Simulation summary

PBEsol predicts that Co-for-Rh substitution at the coincidence-site-lattice interface of RhAl(110) with O-terminated α-quartz SiO₂(0001) (1 solute per 1.25 nm², 10:6 surface unit cell match, twist angle 0°, SiO₂ strain 0.9% and -1.1%) (remark: not checked against measurements; an idealized interface, with no sites tried inside the SiO2; the partner has distorted) has a minimum segregation energy over all sites, relative to a substitutional site in bulk RhAl (negative if bound) of -1.07 eV.

r2SCAN gives a phosphorus interstitial (Pᵢ) in cubic hafnium nitride HfN [Fm3̄m] (minimum-energy P_N kick-out configuration, P adjacent to 1 N, N host atoms displaced from lattice sites, P delivered from PH₃ with release of H₂) (remark: not checked against measurements; the small cell strains the interstitial, raising its energy) an E_sol (no ZPE) of 6.22 eV and a ZPE-corrected solution energy of 6.07 eV.

r2SCAN+rVV10//rev-vdW-DF2 gives CHOH adsorbed on Ru(101̄5) precovered with 0.6 cymene per nm² (1.69 nm² cell, cymene: p-cymene) (remark: the same calculation in rev-vdW-DF2 missed its lab check on clean surfaces; the search may have missed a lower arrangement of the layer) a formation energy taking CH₄(g), H₂O(g) and H₂(g) as reference states of 0.90 eV.

r2SCAN predicts that an O atom (bonded to 3 Ga at 1.85 to 2.03 Å) in amorphous form of Ga₂O₃ (quenched structure 7, no defects) (remark: such values missed their lab check; a learned potential made the glass) has a nuclear quadrupole coupling constant C_Q of ¹⁷O of 5.98 MHz and a quadrupole asymmetry parameter η of 0.07.

r2SCAN+rVV10 gives the band of the bend of CH bonded to two C and two Mo (mixed with the bend of CH bonded to two C and Mo; the 4th highest in wavenumber of 5 such; 2 modes per cell) at the reacting site after the step C5H5* → C5H4* + H* (earlier: Cp is adsorbed alone) on Mo(110) (clean) (A_cell = 1.1 nm²) (remark: the product may have lower forms) a contrib. of named motion to band of 54 %.

PBEsol on rescaled r2SCAN geometries predicts that a substrate-free layer, 1.1 nm thick, parallel to the (100) plane of tetragonal CuAl₂ intermetallic [I4/mcm] (atomic layers: 11, termination: Al on both faces, as-cut spacing to next Al layer: 1.09 Å, adsorbate: ordered N on top face, coverage: 3.5 atoms/nm², temperature: 300 K, transport direction: [001]) (remark: not checked against measurements; partly reconstructed from the ideal cut) has a Sharvin conductance per width GSh/W at a Fermi-level offset of -0.2 eV of 9.20 G₀/nm, a Sharvin conductance per width GSh/W at a Fermi-level offset of -0.1 eV of 9.19 G₀/nm, a Sharvin conductance per width GSh/W at a Fermi-level offset of +0.1 eV of 7.83 G₀/nm and a Sharvin conductance per width GSh/W at a Fermi-level offset of +0.2 eV of 8.20 G₀/nm.

ωB97X-D3(BJ) predicts that the gas-phase ligand-exchange reaction TiH₂F₂ + SiH₄ → TiH₃F + SiH₃F has a Ti-H distance (new bond, first product) of 1.69 Å, a Mayer bond index for the Ti-H bond formed in the first product of 0.97, a Hirshfeld partial charge on the Ti atom of the first product of 0.62 e, a length of the newly formed Si–F bond in the second product of 1.61 Å, a Mayer bond index for the Si-F bond formed in the second product of 1.06 and a Hirshfeld charge on Si in the second product of 0.43 e.

HSE06 predicts that V_Ge near the GeO₂/Ge(001) interface (8.4 Å on the Ge side of interface 2, site bonded to 4 Ge atoms) (remark: one site in one model; not converged with the cell's size; this method missed its lab check) has a vertical CTL (-1 → -2) referenced to the Ge VBM of 0.31 eV, an ionic relaxation energy in charge state -2 after a vertical transition from charge state -1 of 0.14 eV, a vertical CTL (-2 → -1) referenced to the Ge VBM of 0.04 eV, an ionic relaxation energy in charge state -1 after a vertical transition from charge state -2 of 0.13 eV and a ΔQ (-1/-2) of 3.2 amu^½ Å.

binary-encounter-Bethe (BEB) theory on Hartree-Fock orbitals with an ωB97M-V threshold gives gaseous VCl3(OtBu) (name: (tert-butoxo)trichlorovanadium) (remark: not checked against measurements; its ionization threshold is unsure) a peak value of the total electron ionisation cross-section Q_ion of 22.7 Å² and an incident electron energy at maximum ionization cross section of 78 eV.

PBEsol on HSE06 geometries predicts that a zirconium–sulfur defect pair (ZrSi–SO) in α-quartz SiO₂ [P3₂21] (charge -1, spin 1/2, about C1 symmetry, nucleus: O with 1 Si at 1.58 Å and 1 Zr at 1.99 Å, 1.99 Å from the atom with the most spin) has an isotropic part of the ¹⁷O hyperfine tensor of 1.73 MHz, a ¹⁷O anisotropic HFCC A_aniso (A∥ = A_iso + 2A_aniso) of -3.23 MHz, a ¹⁷O quadrupole coupling constant of -2.18 MHz and a N↑ − N↓ in the atom's Voronoi cell of 0.048 electrons.

PBEsol on r2SCAN geometries gives one impact of a neutral 5 eV Cl atom on reconstructed, unterminated β-Si₃N₄(0001) slab (normal incidence, impact line 1.78 Å from a N atom 0.8 Å below the top and 0.46 Å from a Si atom 1.9 Å below the top, slab at 0 K) (remark: not checked against measurements; one trajectory, not a mean) a ΔE_lasting = E(relaxed slab with Cl) + E(whatever left it, at rest) − E(untouched slab) − E(free Cl) of -3.29 eV.

r2SCAN+rVV10 predicts that an unsupported 6-cation-layer (011) slab cleaved from ferroelectric o-ZrO₂ (Pca21) (uncapped clean surfaces, c-axis polar) (remark: not checked against measurements; it may have no barrier to the lower form; only metastable) has an E_vac(P+ face) − E_vac(P− face) of -1.06 eV.

PBEsol with a finer k-mesh on r2SCAN+rVV10 geometries gives a shorted parallel-plate capacitor made of (0001)-oriented WZ Al₀.₆₇Sc₀.₃₃N and (111)-oriented, titanium-terminated TiN electrodes (8 cation planes thick, ordered alloy with zigzag chains of the rarer cation, rock-salt TiN strained to fit the film, abrupt single-domain model, polarized from bottom to top, with one N vacancy in the layer of cation plane 5 from the bottom, one per 55 Å², neutral cell) (remark: not checked against measurements; the electrode is strained by up to 5.6%) an uncorrected vacancy formation energy referenced to N₂ at 0 K of 4.34 eV.

transition-state theory on CCSD(T)//PBE0-D3(BJ) gives the gas-phase reaction FeCp2 + NH3 → FeCp(NH2) + CpH (remark: not checked against measurements; a large T1 diagnostic; the products need a change of spin; the barrier from the reactants' complex may be much higher) a log10 of the pseudo-first-order rate coefficient (s⁻¹) at 200 °C under 100 Pa of the co-reactant of -27.2.

HSE06 gives Mo on In's site next to interstitial H in bixbyite In2O3 [Ia-3] (on the In site with 6 O neighbours at a mean 2.19 Å, net spin 1 μB at charge +3 and 2 μB at charge +2) (remark: the pair isn't bound at some charges; such energies were too low in their lab check) a vertical excitation energy from the defect level to the CBM, initial charge state +2 of 1.63 eV.

r2SCAN gives an O atom (bonded to 1 In, 1 Ga and 1 Zn; 3.17 Å from the defect) at an O vacancy with one H 2.9 Å away (charge -1; as H on metal; the missing O was bonded to 3 In; the metals nearest to the vacant site are In at 1.9 Å, In at 1.9 Å, In at 2.0 Å, Zn at 2.9 Å and Ga at 3.5 Å) in a-InGaZnO₄ (cooling rate 3 K/ps) (remark: such values missed their lab check; a learned potential made the glass; metals trap two of the electrons, and in HSE06 such forms are almost never as stable as charge +1; includes a lasting rearrangement of the glass) a nuclear quadrupole coupling constant C_Q of ¹⁷O of 4.06 MHz and a quadrupole asymmetry parameter η of 0.35.